First-principles data

When the (100) surface of zinc-blende InSb (space group F-43m) (ending in half a plane of In over Sb) is calculated with r2SCAN+rVV10, the displacement of surface indium atoms away from the middle of the slab is -1.40 Å.

When the (010) surface of monoclinic C10H18N2O7 (space group Pc) (half a plane of H termination above HO (out of CHO), H (out of CH), CH, CH (out of CH2), C (out of CH3), H, O, C (out of CON), ON (out of CON), 3 H (out of CH3), H (out of CH2), C (out of CH), C (out of CHO), H, half a plane of H and H) is calculated with r2SCAN+rVV10, the displacement of surface hydrogen atoms away from the middle of the slab is -0.21 Å.

We ran r²SCAN on the (111) surface of sperrylite (PtAs2) (3 As termination above As) and found that its displacement of surface arsenic atoms away from the middle of the slab is -0.35 Å.

We ran r²SCAN on the (11-22) surface of hexagonal Zr5Pb3S (space group P6_3/mcm) (Pb termination above 2 Zr) and found that its displacement of surface lead atoms away from the middle of the slab is 0.02 Å.

We ran r²SCAN on the (010) surface of orthorhombic Y5Mg13Cu5 (space group Cmcm) (2 Mg termination above 2 Mg and 2 Mg) and found that its displacement of surface magnesium atoms away from the middle of the slab is -0.16 Å.

We ran r2SCAN+U+rVV10 on the (10-10) surface of hexagonal RbVBr3 (space group P6_3cm) (half a plane of Br termination above RbVBr) and found that its displacement of surface bromine atoms away from the middle of the slab is -0.07 Å.

We ran r2SCAN+rVV10 on the (01-1) surface of triclinic Nd2(C2O4)3·6H2O (space group P-1) (half a plane of C2H4 termination above O) and found that its displacement of surface carbon atoms away from the middle of the slab is 0.22 Å.

We ran r²SCAN on the (10-10) surface of trigonal GdH3 (space group P-3c1) (GdH3 termination above H) and found that its displacement of surface gadolinium atoms away from the middle of the slab is -0.20 Å.